Computed values

| compound | system | theory | remark | energy released on adsorbing a free atom from vacuum (positive if exothermic) [eV] |
|---|---|---|---|---|
| a single W adatom on bare Si(100), with buckled dimers (p(2×2)) | unreacted with the surface | HSE06+D3(BJ)//r2SCAN+rVV10 | the same calculation in r2SCAN+rVV10 missed its lab check; may include a change of the surface itself; the program warned about an electronic state | 5.35 |
| Ir/TiN(111) (single adatom, 1 ML NH adsorbed at next-layer N sites) | unreacted with the surface | r2SCAN+rVV10 | this method missed its lab check; rests on an intact structure that is metastable against reacting with the surface; an idealized termination | 3.00 |
| single Mn adatom on α-cristobalite SiO2(101) with 4.9 single silanols per nm² | unreacted with the surface | HSE06+D3(BJ)//r2SCAN+rVV10 | the same calculation in r2SCAN+rVV10 missed its lab check; the program warned about an electronic state | 0.46 |
| single Au adatom on the Cu(100) surface | unreacted with the surface | RPBE | the same calculation in r2SCAN+rVV10 missed its lab check | 2.66 |